First-principles data

## V2SiMoC4 (P3m1, no. 156)
DFT-HSE06 results
calculated band gap: 0.00 eV

## ordered In0.875Al0.125Sb (R3m, no. 160)
r²SCAN+rVV10 results
calculated band gap: 0.28 eV